Simulation summary

the (001) potassium uranate surface (I4/mmm) (thickness t = 6.6 Å) was studied in r²SCAN+SOC, where its electron affinity (EA) equals 1.84 eV.